crystal & system & method & remark & result \\
\hline
interstitial H in a non-crystalline In-Sn-Zn mixed oxide (In:Sn:Zn = 3:1:2 by moles of metal) & 145-atom sample no. 1, Fermi level at the conduction band minimum, against ½H2 & DD-PBE0 & a learned potential made the glass; the activation energy is too high, to judge by measurements & sum of the lowest formation energy and the long-range migration barrier, charge +1 0.22 eV \\
oxygen vacancy (V_O) in amorphous indium gallium zinc oxide with In:Ga:Zn = 3:2:1 & 174-atom sample no. 8, Fermi level at the conduction band minimum, against ½O2 & HSE06 & a learned potential made the glass; not checked against measurements & sum of the lowest formation energy and the long-range migration barrier, charge +2 3.46 eV \\
V_O in amorphous In-Zn-O (In:Zn = 1:1 at. ratio) & 162-atom sample no. 1, Fermi level at the conduction band minimum, against ½O2 & DD-PBE0 & a learned potential made the glass; not checked against measurements; corrected for the glass's own relaxation & sum of the lowest formation energy and the long-range migration barrier, charge +2 3.48 eV \\
an O vacancy in amorphous In-Zn oxide (In:Zn = 2:1) & 168-atom sample no. 3, Fermi level at the conduction band minimum, against ½O2 & r²SCAN & a learned potential made the glass; not checked against measurements; corrected for the glass's own relaxation; a lower path may be missing & sum of the lowest formation energy and the long-range migration barrier, charge +2 2.29 eV \\
an O vacancy in amorphous InGaZnO4 (cooled at 270 K/ps) & 168-atom sample no. 6, Fermi level at the conduction band minimum, against ½O2 & HSE06 (relaxed in HSE06) & a learned potential made the glass; not checked against measurements & sum of the lowest formation energy and the long-range migration barrier, charge +2 3.31 eV \\
V_O in amorphous In-Ga-O (In:Ga = 1:5 at. ratio) & 180-atom sample no. 5, Fermi level at the conduction band minimum, against ½O2 & r²SCAN & a learned potential made the glass; not checked against measurements & sum of the lowest formation energy and the long-range migration barrier, charge +2 4.20 eV \\
interstitial H in amorphous In-Ga-Zn oxide (In:Ga:Zn = 1:4:1) & mean over samples, Fermi level at the conduction band minimum, against ½H2 & r²SCAN & a learned potential made the glass; the activation energy is too high, to judge by measurements & sum of the lowest formation energy and the long-range migration barrier, charge +1 0.55 eV \\
interstitial H in a non-crystalline In-Ga-Zn mixed oxide (In:Ga:Zn = 1:3:2 by moles of metal) & 168-atom sample no. 1, Fermi level at the conduction band minimum, against ½H2 & DD-PBE0 & a learned potential made the glass; the activation energy is too high, to judge by measurements & sum of the lowest formation energy and the long-range migration barrier, charge +1 1.12 eV \\
interstitial hydrogen in amorphous gallium zinc oxide (Ga:Zn = 1:1) & 162-atom sample no. 6, Fermi level at the conduction band minimum, against ½H2 & HSE06 (relaxed in HSE06) & a learned potential made the glass; the activation energy is too high, to judge by measurements & sum of the lowest formation energy and the long-range migration barrier, charge +1 0.94 eV \\
V_O in amorphous Ga-Zn-O (Ga:Zn = 1:2 at. ratio) & 156-atom sample no. 5, Fermi level at the conduction band minimum, against ½O2 & HSE06 (relaxed in HSE06) & a learned potential made the glass; not checked against measurements & sum of the lowest formation energy and the long-range migration barrier, charge +2 4.88 eV \\
interstitial H in a non-crystalline In-Ga-Zn mixed oxide (In:Ga:Zn = 2:2:1 by moles of metal) & 168-atom sample no. 1, Fermi level at the conduction band minimum, against ½H2 & r²SCAN & a learned potential made the glass; the activation energy is too high, to judge by measurements & sum of the lowest formation energy and the long-range migration barrier, charge +1 0.12 eV \\
oxygen vacancy (V_O) in amorphous indium gallium zinc oxide with In:Ga:Zn = 2:1:1 & 171-atom sample no. 7, Fermi level at the conduction band minimum, against ½O2 & HSE06 (relaxed in HSE06) & a learned potential made the glass; not checked against measurements; corrected for the glass's own relaxation & sum of the lowest formation energy and the long-range migration barrier, charge +2 2.93 eV \\
interstitial H in a non-crystalline In-Ga-Zn mixed oxide (In:Ga:Zn = 2:1:2 by moles of metal) & 161-atom sample no. 3, Fermi level at the conduction band minimum, against ½H2 & HSE06 & a learned potential made the glass; the activation energy is too high, to judge by measurements & sum of the lowest formation energy and the long-range migration barrier, charge +1 0.01 eV \\
interstitial hydrogen in amorphous indium zinc oxide (In:Zn = 1:5) & 150-atom sample no. 5, Fermi level at the conduction band minimum, against ½H2 & HSE06 (relaxed in HSE06) & a learned potential made the glass; the activation energy is too high, to judge by measurements & sum of the lowest formation energy and the long-range migration barrier, charge +1 0.24 eV \\
an O vacancy in amorphous In-Ga-Zn oxide (In:Ga:Zn = 10:1:1) & 177-atom sample no. 4, Fermi level at the conduction band minimum, against ½O2 & HSE06 (relaxed in HSE06) & a learned potential made the glass; not checked against measurements; the highest saddle's energy is only estimated; a lower path may be missing & sum of the lowest formation energy and the long-range migration barrier, charge +2 2.43 eV \\
interstitial hydrogen in amorphous gallium zinc oxide (Ga:Zn = 2:1) & mean over samples, Fermi level at the conduction band minimum, against ½H2 & HISS & a learned potential made the glass; the activation energy is too high, to judge by measurements & sum of the lowest formation energy and the long-range migration barrier, charge +1 1.43 eV \\
oxygen vacancy (V_O) in amorphous indium gallium zinc oxide with In:Ga:Zn = 2:3:1 & 174-atom sample no. 1, Fermi level at the conduction band minimum, against ½O2 & HSE06 (relaxed in HSE06) & a learned potential made the glass; not checked against measurements & sum of the lowest formation energy and the long-range migration barrier, charge +2 3.81 eV \\
an O vacancy in amorphous Ga2O3 & 180-atom sample no. 8, Fermi level at the conduction band minimum, against ½O2 & r²SCAN & a learned potential made the glass; not checked against measurements & sum of the lowest formation energy and the long-range migration barrier, charge +2 5.18 eV \\
interstitial H in a non-crystalline In-Ga-Zn mixed oxide (In:Ga:Zn = 5:1:6 by moles of metal) & 162-atom sample no. 3, Fermi level at the conduction band minimum, against ½H2 & HISS & a learned potential made the glass; the activation energy is too high, to judge by measurements; the highest saddle's energy is only estimated & sum of the lowest formation energy and the long-range migration barrier, charge +1 0.16 eV \\
interstitial hydrogen in amorphous indium zinc oxide (In:Zn = 1:2) & 156-atom sample no. 6, Fermi level at the conduction band minimum, against ½H2 & HSE06 (relaxed in HSE06) & a learned potential made the glass; the activation energy is too high, to judge by measurements & sum of the lowest formation energy and the long-range migration barrier, charge +1 0.21 eV \\
V_O in amorphous In-Ga-O (In:Ga = 1:1 at. ratio) & 180-atom sample no. 4, Fermi level at the conduction band minimum, against ½O2 & HISS & a learned potential made the glass; not checked against measurements; corrected for the glass's own relaxation & sum of the lowest formation energy and the long-range migration barrier, charge +2 4.99 eV \\
interstitial H in a non-crystalline In-Ga-Zn mixed oxide (In:Ga:Zn = 2:1:3 by moles of metal) & 162-atom sample no. 4, Fermi level at the conduction band minimum, against ½H2 & HSE06 & a learned potential made the glass; the activation energy is too high, to judge by measurements; the highest saddle's energy is only estimated & sum of the lowest formation energy and the long-range migration barrier, charge +1 -0.04 eV \\
V_O in amorphous In-Ga-O (In:Ga = 1:2 at. ratio) & 180-atom sample no. 4, Fermi level at the conduction band minimum, against ½O2 & HSE06 & a learned potential made the glass; not checked against measurements; corrected for the glass's own relaxation & sum of the lowest formation energy and the long-range migration barrier, charge +2 3.72 eV \\
an O vacancy in amorphous In-Ga-Zn oxide (In:Ga:Zn = 3:1:1) & 168-atom sample no. 6, Fermi level at the conduction band minimum, against ½O2 & r²SCAN & a learned potential made the glass; not checked against measurements; the highest saddle's energy is only estimated & sum of the lowest formation energy and the long-range migration barrier, charge +2 3.17 eV \\